First-principles data

1. hexagonal TiPdSi in P63mc, hexagonal: hybrid DFT (HSE06) K0 164 GPa
2. tetragonal Na2TlPSe4 in I-42m, tetragonal, under an applied pressure of 4 GPa: DFT (r2SCAN) (remark: without LO-TO splitting) highest-frequency Γ mode without LO–TO splitting 432 1/cm